1. PdVTe4, Bi incorporated on the vanadium sublattice in a sheet, 1 out of 6: HSE06 hybrid DFT density of states within about 0.4 eV of the Fermi level 0.215 states/eV per atom, spin polarisation near the Fermi level -18.06 %, net spin moment of the cell 3.99 μB, largest spin moment on one atom 1.486 μB
2. monoclinic PtNi3Nb8 in C2/m, no. 12: HSE06 hybrid DFT volume 15.6 Å³/atom
3. Mg3Y2 in P4/mmm: MEAM (force field) (remark: without LO-TO splitting) top optical phonon 236 cm-1
4. SnTe in Pnma: r²SCAN+rVV10 (remark: doubtful: the gap is so narrow that the bands may be crossed or inverted) calculated band gap 0.12 eV; vs experiment: SnTe (Fm-3m): band gap = 0.3 eV (0 K)
5. orthorhombic NiRh2(001) slab in Pmmn, no. 59, slab thickness = 15.5 Å: PBEsol+DMFT calculated band gap 0.00 eV
6. tetragonal Zn4Cu3Ru in P4/mmm, no. 123, neutral Cu-on-Ru antisite defect, cell size N_atoms = 32: r²SCAN+SOC density of states within about 0.4 eV of the Fermi level 0.345 states/eV per atom
7. cubic InIr7 in Fm-3m, no. 225, neutral B interstitial, 32-atom cell, Ir-rich growth conditions: optB88-vdW (remark: doubtful: it includes the strain energy of another functional's geometry) defect formation energy 1.52 eV
8. K2TeBr4 in I4/mmm: DFT (PBEsol) static permittivity 7.8
9. rhombohedral Al2Y4La in R-3m, no. 166: DFT (PBEsol) bulk modulus 51 GPa
10. monoclinic Sn2SrCs2Se4 in C2/m, no. 12: r2SCAN meta-GGA energy of formation -1.26 eV/atom
11. monoclinic AlGaIn4Sb6 in C2, no. 5, Sn incorporated on the In sublattice (site 1 of 4), x_Sn = 12.5%: r2SCAN meta-GGA density of states within about 0.4 eV of the Fermi level 0.387 states/eV per atom
12. BaMgAgGa in R3m: HSE06 hybrid DFT calculated band gap 0.00 eV
13. rhombohedral Ga4BAs4Sb in R3m, no. 160: DFT (PBEsol) lowest optical phonon at the zone centre (negative if imaginary) 37.54 cm⁻¹
14. half-Heusler ZrIrAs in F-43m, Fe substituting for Ir, 1 in 8: r²SCAN+SOC net spin moment of the cell 0.991 μB, largest spin moment on one atom 1.361 μB, largest orbital moment on one atom, in size 0.016 μB
15. tetragonal Rh2SrP2 in I4/mmm, no. 139, neutral native P interstitial, 25-atom supercell, referenced to the pure elements: SevenNet-l3i5 (machine-learned potential) defect formation energy 1.03 eV
16. monoclinic Ag3Au2Mg2 in C2/m, no. 12: MS0 calculated band gap 0.00 eV
17. orthorhombic Au4Si in C2221, no. 20, Sn incorporated on the Si sublattice, 1 out of 6: r²SCAN+SOC density of states within about 0.4 eV of the Fermi level 0.167 states/eV per atom
18. Nb5C2 in C2/c: PET-OMAD-S (machine-learned potential) bulk modulus 195 GPa
19. orthorhombic SnZnCu2S4 in Pmn21, no. 31, Ga incorporated on the Zn sublattice, 1 out of 4: rev-vdW-DF2 (remark: doubtful: it includes the strain energy of another functional's geometry) substitution energy 0.56 eV
20. tetragonal FePdOTe(101) slab in P4/nmm, no. 129, slab thickness = 7.0 Å: DFT (PBEsol) mean distance to the nearest neighbour 2.259 Å, distance between the film's outermost nuclei 6.256 Å, shortest distance between two atoms 1.865 Å
21. Mo2WNb3, (010)-oriented film, film thickness ca. 8 Å, Miller indices {100} in the underlying tetragonal lattice, Cu substitution at the outermost Mo positions: HISS calculated band gap 0.00 eV
22. diamond cubic Sn, substitutional Lu impurity, x_Lu = 12.5%: r2SCAN meta-GGA lattice constant a 6.678 Å, mean distance from the doped site to its 4 nearest neighbours 2.965 Å, change in volume per atom 5.202 %
23. triclinic Cd2Pb2S3Te in P1, no. 1, neutral S vacancy (site 2 of 3), cell size N_atoms = 32: r2SCAN meta-GGA mean outward shift of the defect site's first shell of neighbours -0.069 Å, largest shift of a host atom 0.389 Å
24. MgZr6Bi2 in P-62m: SevenNet-0 (machine-learned potential) elastic constant C44 23.24 GPa, Poisson's ratio (Hill average) 0.405, longitudinal speed of sound in a polycrystal 3.915 km/s, transverse speed of sound in a polycrystal 1.563 km/s, elastic Debye temperature 183.5 K